DFT-r2SCAN gives a Zr atom occupying a Ta lattice site in monoclinic TaWMo2 [P2/m, No. 10] (25% Zr substitution) a density of states within about 0.4 eV of the Fermi level of 0.491 states/eV per atom.
optB88-vdW predicts that monoclinic Hg9Zn9P2S16 [Cm, No. 8] (large pair separation) has a calculated gap between filled and empty levels of 0.000 eV.
DFT-PBEsol gives a (110)-oriented surface of tetragonal ordered Hf0.5Ti0.5N [P4/mmm, No. 123] (film thickness 10.9 Å) a work function of 2.49 eV.
DFT-PBEsol predicts that a neutral Nb vacancy defect (site 2 of 3) in monoclinic ordered Ta0.5Nb0.5P [Cm, No. 8] (36-atom supercell) (remark: doubtful) has a net spin moment of the cell of 0.126 μB and a largest spin moment on one atom of 0.010 μB.
DFT-PBEsol predicts that the (11-20) surface of MgSnCS [R3m] (5.7 Å film) has an electron affinity of 3.43 eV.
r2SCAN+D3(BJ) predicts that a (11-20)-oriented surface of rhombohedral GaAlSbAs [R3m, No. 160] (film thickness 6.3 Å) has an electron affinity of 4.82 eV.
DFT (LDA) gives the (010) surface of FeSbS [P21/c] (5.8 Å film) (remark: doubtful) an ionization energy of 4.85 eV.
PET-OMat-S (machine-learned potential) gives orthorhombic RuGeS [Pmn21, No. 31] a shear modulus (Hill average) of 82.57 GPa, a Young's modulus (Hill average) of 207.5 GPa and a Poisson's ratio (Hill average) of 0.256.